Calculated properties

compound, symmetry, case, functional, result
HfVSSe3, P3m1, "under uniaxial strain of +2% in the [11-20] direction, other dimensions fixed", PBE+D3(BJ), mean distance to the nearest neighbour 2.534 Å; shortest distance from Hf to its first shell of neighbours 2.511 Å; longest distance from Hf to its first shell of neighbours 2.656 Å
BiGaMn6, P-6m2, "under uniaxial strain of +1.6% in the [0001] direction, other dimensions fixed", DFT-PBE, mean distance to the nearest neighbour 2.548 Å; shortest distance from Mn to its first shell of neighbours 2.381 Å; longest distance from Mn to its first shell of neighbours 3.037 Å
Ta2Zn2O7, Fd-3m, keeping the Cd2Ta2O7 lattice, DFT-PBEsol, mean distance to the nearest neighbour 2.049 Å; mean distance from the Zn site to its 2 nearest neighbours 2.247 Å
Ge3Cl8, P2_1/c, "under uniaxial strain of +1.6% in the [010] direction, other dimensions fixed", rev-vdW-DF2, mean distance to the nearest neighbour 2.372 Å; shortest distance from Ge to its first shell of neighbours 2.283 Å; longest distance from Ge to its first shell of neighbours 2.486 Å
MoKS2, P-1, "under uniaxial strain of +2% in the [100] direction, other dimensions fixed", DFT-PBEsol, mean distance to the nearest neighbour 2.550 Å; shortest distance from S to its first shell of neighbours 2.362 Å; longest distance from S to its first shell of neighbours 2.606 Å
Ti2LaKO6, Amm2, shear strain of +2.25% between the [100] and [001] directions, DFT-PBE, mean distance to the nearest neighbour 2.054 Å; shortest distance from K to its first shell of neighbours 2.751 Å; longest distance from K to its first shell of neighbours 2.999 Å
PtSe2, -, "2D sheet, keeping the HfSe2 lattice", DFT-PBE, mean distance to the nearest neighbour 2.535 Å; height between the outermost atoms 2.591 Å; mean distance from the Pt site to its 6 nearest neighbours 2.535 Å
ordered HfS1.2Se0.4Te0.4, Cm, "under uniaxial strain of +2% in the [100] direction, other dimensions fixed", PBE+D3(BJ), mean distance to the nearest neighbour 2.591 Å; shortest distance from Hf to its first shell of neighbours 2.510 Å; longest distance from Hf to its first shell of neighbours 2.897 Å